Calculated properties

compound & system & method & remark & energy of the transition state less that on the clean surface, both relative to the gas [eV] \\
\hline
the reaction HCOOH* → CHOH* + O* on Rh(111) precovered with 9.9 F per nm² & 1.01 nm² cell & r2SCAN+rVV10//rev-vdW-DF2 & the same calculation in rev-vdW-DF2 missed its lab check on clean surfaces' barriers; the barrier may be too high, as the path starts above the reactants' lowest state; only an estimate, as no saddle converged; the slab's lower magnetic state isn't used; the clean surface's value is doubtful & 0.82 \\